First-principles data

With r2SCAN, we obtain for Zn4Pd2GaAl in P-6m2 a D(E) averaged from about 0.2 eV below to about 0.2 eV above EF of 0.216 states/eV per atom. With EV93, we obtain for InMn2Rh3 in P4/mmm a D(E) averaged from about 0.2 eV below to about 0.2 eV above EF of 0.640 states/eV per atom, a spin polarization near the Fermi level of 71.35 % and a highest spin magnetic moment among all atomic sites of 3.537 Bohr magnetons. Calculations on C40 TaSi2 in P6422 with HSE06 yield a D(E) averaged from about 0.2 eV below to about 0.2 eV above EF of 0.260 states/eV per atom. With WC, we obtain for Pt4B in R-3m a D(E) averaged from about 0.2 eV below to about 0.2 eV above EF of 0.662 states/eV per atom. With r2SCAN+rVV10, we obtain for IrPd2AgO6 in R3 a D(E) averaged from about 0.2 eV below to about 0.2 eV above EF of 0.561 states/eV per atom. With LDA, we obtain for Hf2TaSe6 in R-3 a D(E) averaged from about 0.2 eV below to about 0.2 eV above EF of 0.414 states/eV per atom. Calculations on MAX-phase V2GaC (+1% [1-100] uniaxial strain, lateral dimensions fixed) with PBEsol yield a D(E) averaged from about 0.2 eV below to about 0.2 eV above EF of 0.563 states/eV per atom, a strain-induced change in total energy of 1.245 meV/atom and an applied uniaxial stress (σ > 0 for tension) of 3.502 GPa. With r2SCAN+SOC, we obtain for ScIrFeB2 in I-4m2 a D(E) averaged from about 0.2 eV below to about 0.2 eV above EF of 0.415 states/eV per atom, a highest spin magnetic moment among all atomic sites of 2.324 Bohr magnetons and a maximum on-site orbital magnetic moment (absolute value) of 0.082 Bohr magnetons. Calculations on TiNiCu4Al2 in Pmmm ((010) plane strained biaxially by +1%) with HSEsol yield a D(E) averaged from about 0.2 eV below to about 0.2 eV above EF of 0.412 states/eV per atom. With r2SCAN, we obtain for MgCePt2P2 in P-3m1 a D(E) averaged from about 0.2 eV below to about 0.2 eV above EF of 1.198 states/eV per atom. Calculations on HfZn3Ga3 in R-3m (-1.5% equibiaxial strain in (0001), other strain components zero) with PBEsol yield a D(E) averaged from about 0.2 eV below to about 0.2 eV above EF of 0.262 states/eV per atom, a strain-induced change in total energy of 6.337 meV/atom and an avg. in-plane stress (+ = tension) of -4.075 GPa. Calculations on Au2Ge3 in P63/mmc with LDA yield a D(E) averaged from about 0.2 eV below to about 0.2 eV above EF of 0.438 states/eV per atom.